At the LDA level, TiNBr (titanium nitride bromide) [R-3m] shows a bulk elastic modulus of 59 GPa.
According to PET-OMat-S (machine-learned potential), Ag<sub>2</sub>CdSnSTe<sub>3</sub> [Cm] (ordered Cm structure with 50% unlike-atom pairs) has a formation enthalpy of -0.26 eV atom⁻¹.
At the MS-PBEl level, tetragonal BaCoS<sub>2</sub> [P4/nmm] shows a net magnetization of 0.47 μB/atom.
According to r2SCAN, Ta2GaC MAX phase [P63/mmc] has a mean atomic volume of 14.2 A^3/atom.
According to r2SCAN, YRh2GaGe [P4/nmm] has a mean atomic volume of 17.5 A^3/atom.
According to PBEsol, intermetallic Nb<sub>3</sub>V [Cmcm] ([001] axis strained uniaxially by -3%) has a calculated E<sub>gap</sub> of 0.00 eV.
According to r2SCAN, intermetallic CoMn [P4/mmm] (using the IrMn cell parameters) has a net magnetization of 0.81 μB/atom.
At the PBEsol level, the magnesium beryllium manganese telluride MgBeMn<sub>2</sub>Te<sub>4</sub> [Cm] ([010] axis strained uniaxially by +3%) shows a net magnetization of 0.00 μB/atom.
According to rev-vdW-DF2, NbS<sub>2</sub> (niobium disulphide) [P-6m2] has a reflectivity R(λ = 589 nm) of 27.50 %, an index of refraction at 589 nm of 3.184, an imaginary refractive index (589 nm) of 0.244, an index of refraction at 193 nm of 1.747 and an imaginary refractive index (193 nm) of 2.137.
At the PBEsol level, AgRuNi2C [P4/mmm] shows a lowest zone-centre optic mode frequency (negative when imaginary) of 93.07 cm-1.
According to r2SCAN, Sc6Te2S [C2/m] (remark: doubtful: it includes the strain energy of another functional's geometry) has a formation enthalpy of -1.11 eV atom⁻¹.
At the r2SCAN level, PbCdSn2Se4 [P-1] shows a density of 6.779 g/cm3, an average nearest-neighbour interatomic distance of 2.946 Å, a length of lattice vector a of 8.447 Å, a lattice parameter b of 8.450 Å and a c lattice constant of 8.450 Å.